First-principles data

compound & system & theory & remark & q(E$_F$ = E$_{VBM}$), a-InGaZn$_4$O$_7$ [e] & thermodynamically stable charge state for E$_F$ at the a-InGaZn$_4$O$_7$ CBM [e] \\
\hline
C on O's site with added H near the interface of amorphous Al2O3 on amorphous InGaZn4O7 & 0.3 Å into the amorphous Al2O3 from interface 1 & HISS & one site in one model; shallow levels aren't counted; the passivant doesn't stay bonded at the defect; a nearby site is lower; a lower state of another sort isn't counted; includes a wider rearrangement of the stack & 7 & -1 \\